DFT results

At the HSE06 on r2SCAN+rVV10 geometries level, perovskite CaTiO3 with 7 Ti replaced by Hf in a supercell of 8 formula units (one quasi-random cell, stress-free) (remark: not checked against measurements) shows a formation energy relative to 0.125 perovskite CaTiO3 + 0.875 perovskite CaHfO3 of 37.3 meV per formula unit. At the r2SCAN+rVV10 level, rutile TiO2 ((110) film at -1% biaxial strain, space group Imma) (remark: not checked against measurements) shows an elastic strain energy relative to the stress-free state of 12.4 meV per formula unit and an avg. in-plane stress (tensile +, compressive −) of -6.6 GPa. According to r2SCAN+rVV10 on rev-vdW-DF2 geometries, an ordered monolayer of the alcohol C10H5F17O (R-OH → RO* + H*, R = 1H,1H,2H,2H-perfluorodecyl, H* on a surface anion) on clean monoclinic WO3(001) (3.69 molecules per nm², 2 per cell) (remark: not checked against measurements; protons moved, so the layer isn't quite the equation's product) has a per-molecule reaction energy ΔE_r (from the uncoated surface and gaseous reactant, ΔE_r < 0 favorable) of -2.09 eV. According to r²SCAN, the bound vacancy–iodine pair in copper (space group No. 225) (I next to 12 Cu, including the vacancy's formation, I taken from HI with release of H2) (remark: not checked against measurements) has a solution energy without ZPE correction of 3.03 eV and a ZPE-corrected solution energy of 3.04 eV. At the r2SCAN+rVV10//rev-vdW-DF2 level, Mo(CH3C(O)CC(CH3)O)(acac)2 adsorbed on Mo(110) (acac: acetylacetonate) (remark: the same calculation in rev-vdW-DF2 missed its lab check; some starts fell apart, so it may be short-lived) shows a formation energy (reference phases: Mo(s), CH4(g), H2O(g), H2(g)) of 10.49 eV. At the scalar-relativistic Hartree-Fock level, the B–W pair (neutral atoms, isolated) (lowest electronic state found, relative to the separate atoms) (remark: not checked against measurements; lacks spin-orbit coupling, which matters here) shows an interaction energy ΔE_int at 0.7 Å of 192.0 eV, an interaction energy ΔE_int at 0.8 Å of 114.1 eV, an interaction energy ΔE_int at 0.9 Å of 68.88 eV, an interaction energy ΔE_int at 1 Å of 42.52 eV, an interaction energy ΔE_int at 1.1 Å of 26.35 eV and an interaction energy ΔE_int at 1.2 Å of 16.54 eV. According to r2SCAN+rVV10, an unsupported (101) nanosheet comprising 5 cationic layers of t-ZrO2 (P42/nmc) (indexed on a 3.6 × 3.6 × 5.2 Å cell, with 6 H2O taken up on each face per 45 Å² cell) (remark: not checked against measurements) has an average Bader charge on the cations of cation plane 1, counting inwards from the surface (mean of the two sides) of 2.69 e, an average Bader charge on the cations of cation plane 2, counting inwards from the surface (mean of the two sides) of 2.69 e and an average Bader charge on the cations of cation plane 3, counting inwards from the surface (mean of the two sides) of 2.69 e. At the LAK + Landauer transport level, the Σ5 (310)[001] symmetric tilt grain boundary in fcc Ag (remark: the same calculation in r2SCAN missed its lab check) shows a resistance-area product of 0.142 fΩ m², a mean electron reflection probability of 11.1 % and a Landauer G/A of 0.7812 ×10¹⁵ S/m². According to ωB97M-V//PBE0-D3(BJ), the gas-phase reaction GeMe4 + H2O → GeMe3(OH) + CH4 (remark: not checked against measurements) has a 298 K reaction enthalpy of -53.0 kJ mol⁻¹, a G(products) − G(reactants) at 298 K and 1 bar of -57 kJ mol⁻¹, a G(products) − G(reactants) at 500 K and 1 bar of -59 kJ mol⁻¹ and a G(products) − G(reactants) at 700 K and 1 bar of -61 kJ mol⁻¹. At the r2SCAN + T-matrix and Boltzmann transport level, F_P in indium phosphide (neutral, F relaxed off the site, like an interstitial beside a vacancy, 1e20 defects/cm³) (remark: this method missed its lab check; rough, as an atom is too loosely held to be harmonic) shows a κ_L at 200 K of 19.7 W/m-K, a κ_L at 400 K of 12.2 W/m-K and a κ_L at 600 K of 9.01 W/m-K. According to ωB97X-D3(BJ), gaseous Rh(CO)(CNMe)⁺ (singlet, cation of: carbonyl(methyl isocyanide)rhodium) (remark: a ground state's spin is unsure) has a vibrational zero-point energy of 1.543 eV. According to harmonic transition-state theory on rev-vdW-DF2, CH3CH2CHCH2(a) → CH3CHCHCH2(a) + H(a) on the Ru(0001) facet (remark: this method missed its lab check on barriers) has a base-10 logarithm of the forward reaction rate constant in s⁻¹ at 200 °C of 10.1, a base-10 logarithm of the forward reaction rate constant in s⁻¹ at 300 °C of 10.7, a base-10 logarithm of the forward reaction rate constant in s⁻¹ at 400 °C of 11.1, a log10 of the reverse rate constant in s⁻¹ at 300 °C, per site at unit coverages of 6.4 and a log10 of the probability of reaction per surface impingement from the gas at 300 °C of 0.0. At the r2SCAN+rVV10 level, wz-GaN with a cation-site Sc concentration of 50% ((0001) film at +3% biaxial strain, one quasi-random Ga24Sc24N48 cell) (remark: the same calculation in HSE06 missed its lab check) shows a calculated bandgap energy (counting any defect levels) of 2.39 eV. At the ωB97M-V/SMD//B3LYP-D4 level, the second transition state in the aqueous cleavage of the Si-C bond of Si(OSiH3)2(OH)-CH3 (a cluster model of a low-k organosilicate) by HF (3 further explicit waters, etchant at 1 mol/L, associative path; at this point: Si-C breaks and H transfer) shows a Wiberg bond index (WBI) for the Si-C bond to the departing group of 0.44, an IAO partial charge of the central Si of 1.87 e and an IAO charge q(C) of the leaving atom of -0.87 e. According to r2SCAN+rVV10, a normal Si–Si bond in the vicinity of the Si0.5Ge0.5(001)/SiO2 interface (Si0.5Ge0.5 at the in-plane lattice constant of Si) (1.6 Å into the Si0.5Ge0.5 from interface 1, total charge 0, reaction: among the atoms of Si-Si + H2O, a step that breaks Si-Si and O-H and forms Si-O, Si-H and Si-O) (remark: one path at one site in one model; a more direct path may be much lower; not checked against measurements) has an energy at the top of the minimum-energy path relative to the unreacted neutral site and isolated H2O of 1.93 eV. At the ωB97M-V//ωB97X-D3(BJ) level, vapor-phase NiCl(NH2) splitting into neutral NiCl and NH2 fragments (remark: not checked against measurements; an electronic state is unsure) shows a BDE at 0 K of 3.04 eV. At the rev-vdW-DF2 level, the reaction SiHF* → SiH* + F* on Co/Si-terminated CoSi(100) shows a breaking F-Si bond distance at the TS of 1.99 Å, a TS imaginary mode frequency with a frozen slab (absolute value) of 102 cm⁻¹, a q_ads(TS), net Bader charge of -0.27 e and a change in forward activation energy on including zero-point energy of -0.02 eV. According to CCSD(T)//PBE0-D3(BJ), the gas-phase reaction GaMe2Cl + HF → GaMe2F + HCl has a 298 K reaction enthalpy of 27.7 kJ mol⁻¹. According to LAK on r2SCAN geometries, a Zn atom (with a share of the trapped electrons; neighbours O at 1.94, 2.03 and 2.05 Å; nearest metal In at 2.80 Å; 1.71 Å from the defect) at an O vacancy (charge 0; the missing O was bonded to 1 In, 1 Ga and 2 Zn; nearest metals Zn at 1.7 Å, In at 1.7 Å, Ga at 2.0 Å, Zn at 2.4 Å and Zn at 3.5 Å) in amorphous mixed oxide of indium, gallium and zinc in the atomic proportions 2:1:3 (remark: such values missed their lab check; a learned potential made the glass; it may ionize in a larger cell; includes a lasting rearrangement of the glass; the sign means little, as η is near 1) has a QCC C_Q for Zn-67 of 21.4 MHz and an asymmetry parameter η of the electric field gradient tensor of 0.86. According to rev-vdW-DF2, SiF overlayer on Pt(111) (1.29 nm² cell) (remark: the surface itself rearranges; at best metastable in rev-vdW-DF2; may be far too high, as forms that rebuild the surface were set aside) has a work function at a coverage of 9.3 per nm² of 6.19 eV, a mean Bader charge per adsorbate at 9.3 per nm² of 1.26 e, a work function at a coverage of 10.1 per nm² of 5.96 eV and a mean Bader charge per adsorbate at 10.1 per nm² of 1.17 e. According to RPBE + transition-state theory with r2SCAN vibrations, V_Ti in Al2 Ti1 (space group No. 65) (with the a axis shorter than b) (remark: the same calculation in r2SCAN missed its lab check on diffusion in compounds; uses lower magnetic states in which it wasn't relaxed) has a log10 of the defect diffusion coefficient along the b axis in cm²/s at 300 °C of -20.4. According to HSE06-D3(BJ) on r2SCAN+rVV10 geometries, one HF molecule on free-standing monolayer 1H-WS2 with two S vacancies, one in each face and as close as they can be (remark: r2SCAN+rVV10 missed its lab check on the few such cases measured; one such state, which may not be the lowest) has an energy relative to the free gas (dissociated and chemisorbed) of -0.70 eV. According to r²SCAN, an O atom (bonded to 1 Ga and 3 Zn; 2.98 Å from the defect) at an O vacancy (charge 0; the missing O was bonded to 2 Ga and 1 Zn; nearest metals Ga at 1.4 Å, Ga at 1.6 Å, Zn at 1.7 Å, Zn at 3.3 Å and Zn at 3.4 Å) in amorphous gallium zinc oxide with an atomic Ga:Zn ratio of 1:5 (remark: such values missed their lab check; a learned potential made the glass; the sign means little, as η is near 1) has a ¹⁷O quadrupole coupling C_Q (eQV_zz/h) of -1.94 MHz and an asymmetry parameter η of the electric field gradient tensor of 0.97. At the HSE06-D3(BJ)//r2SCAN+rVV10 level, the reaction Ru(tmm)(CO)3 → Ru(tmm)(CO)2* + CO (Ru(tmm)(CO)3 = tricarbonyl(trimethylenemethane)ruthenium) at a full inhibitor layer of CF3COOH (bound by CF3COOH + NH2* → C2O2F3* + NH3; 3.4 per nm²), less one molecule per cell, on amorphous Si3N4 with 4.3 NH2 and 4.3 NH per nm² (1.16 nm² cell) (remark: not checked against measurements; its edge-sharing tetrahedra may be unusually reactive; one patch of a glass that a learned potential made; the slab has a lower form) shows a reaction energy before product desorption, relative to the separated reactants of 0.62 eV and a reaction energy between isolated reactants and isolated products of 0.77 eV.